Calculated properties

formula  system  functional  remark  segregation energy ΔE_seg from a bulk Rh substitutional site (negative if bound) [eV]
Pd at the Σ5 (210)[001] symmetric tilt grain boundary in fcc Rh  substituting for Rh 3.7 Å from the boundary plane, one solute atom per 0.81 nm²  r2SCAN  this method missed its lab check  -0.06